Calculated properties

Formula & Symmetry & System & Functional & Remark & Result \\
\hline
(1 0 0)-oriented Br1 Cs2 N3 surface & P4/mbm & film thickness 9.4 Å & HSE06 & - & ionization potential (IP) 5.68 eV \\
Mo3 P7 Ta2 W2 & P3m1 & Taᵢ× defect, 56-atom supercell, referenced to the pure elements & r2SCAN & - & defect formation enthalpy ΔHf 6.99 eV \\
BaSrZn2O4 & Amm2 & - & optB88-vdW & - & enthalpy of formation -2.35 eV per atom \\
(0 1 0)-oriented Fe2 Hf1 Si2 surface & Pbcm & film thickness 6.9 Å & PBEsol & doubtful & magnetization M 0.20 μB/atom \\